Al6As5Sb (P3m1, #156), Te replacing As (site 2 of 5), 1 in 20 by GGA-PBE (remark: doubtful) -> substitution energy 1.03 eV
GaAlO3 (R-3), Co substituting for Ga, 1 in 8 by r²SCAN -> substitution energy 3.00 eV
SiGe (R-3m), Sb substituting for Ge, 1 in 14 by optB88-vdW (remark: doubtful: it includes the strain energy of another functional's geometry) -> substitution energy 1.03 eV
SnSi5Ge6 (Pmm2, #25), Sb replacing Ge (site 4 of 4), 1 in 12 by PET-OMAD-S (machine-learned potential) -> substitution energy 0.66 eV